Computed values

RPBE gives diffusion of the pair of substitutional P and a vacancy on Si sites along the (110) twin boundary in MnP-type NiSi (remark: not checked against measurements) a segregation energy from the same defect in bulk NiSi (negative if bound) of -0.66 eV.